Relaxed structures from a DFT study of the reaction SiHCl3* → SiCl3* + H* on Si-terminated C54-TiSi2(111) precovered with 10.3 Cl per nm²

They can include metastable forms and reference structures, such as a clean host or a free molecule. Learned potentials proposed many of the starting structures, and made any amorphous part.

A slab (Cl14Si48Ti24), relaxed in rev-vdW-DF2 with the first 30 atoms held:
86
Lattice="11.8869 0 0 -3.2621 11.4608 0 0 0 27.5" pbc="T T F"
Si 0.07 2.651 6
Si 6.014 2.651 6
Si 2.945 6.471 6
Si 8.889 6.471 6
Si -0.123 10.292 6
Si 5.82 10.292 6
Si 3.042 1.896 6.934
Si 8.986 1.896 6.934
Si -0.026 5.716 6.934
Si 5.917 5.716 6.934
Si 2.849 9.536 6.934
Si 8.792 9.536 6.934
Ti 5.072 0.384 7.256
Ti 11.016 0.384 7.256
Ti 2.004 4.204 7.256
Ti 7.947 4.204 7.256
Ti -1.065 8.024 7.256
Ti 4.879 8.024 7.256
Ti -0.968 3.448 8.19
Ti 4.975 3.448 8.19
Ti 1.907 7.269 8.19
Ti 7.85 7.269 8.19
Ti -1.162 11.089 8.19
Ti 4.782 11.089 8.19
Si 1.062 1.936 8.512
Si 7.005 1.936 8.512
Si 3.937 5.757 8.512
Si 9.88 5.757 8.512
Si 0.868 9.577 8.512
Si 6.812 9.577 8.512
Si 4.008 1.214 9.418
Si 9.962 1.215 9.411
Si 0.929 4.992 9.422
Si 6.935 5.027 9.417
Si -2.161 8.842 9.435
Si 3.757 8.86 9.455
Si 2.915 3.45 9.667
Si 8.826 3.446 9.679
Si -0.209 7.266 9.677
Si 5.776 7.282 9.678
Si 2.695 11.14 9.686
Si 8.651 11.12 9.661
Si 5.729 10.369 10.491
Si 2.825 6.47 10.608
Si -0.167 10.305 10.581
Si -0.013 2.584 10.802
Si 5.982 2.709 10.778
Si 8.79 6.531 10.846
Ti -1.108 4.916 10.92
Ti 4.927 5.049 10.931
Ti 8.024 1.179 11.026
Ti 7.667 8.838 11.036
Ti 2.11 1.142 11.082
Ti 1.847 8.81 11.27
Ti 4.929 0.348 11.942
Ti 10.896 0.254 11.938
Ti 1.804 4.123 11.851
Ti 4.661 8.014 11.886
Si -2.22 10.233 11.947
Ti 7.865 4.214 11.957
Si 0.771 6.378 12.043
Ti -1.142 8.004 11.957
Si 3.985 2.874 12.142
Si 3.814 10.464 12.105
Si 9.892 2.663 12.222
Si 6.745 6.581 12.239
Si 6.025 10.018 13.027
Si 3.668 5.288 13.139
Si 0.203 9.754 13.298
Cl 2.904 0.545 13.449
Cl 2.953 7.944 13.579
Cl 6.283 0.096 14.008
Cl -0.148 6.866 14.03
Cl 9.14 5.215 14.142
Cl 6.869 3.265 14.204
Si 10.983 2.444 14.288
Cl 0.946 3.52 14.294
Si 4.74 3.552 14.252
Cl 11.649 0.423 14.441
Si 7.649 6.732 14.399
Cl 8.864 8.318 14.979
Cl 5.798 9.703 15.126
Cl 0.496 9.703 15.382
Cl 6.515 6.225 16.045
Cl 4.219 2.768 16.093
Cl 10.159 2.726 16.155
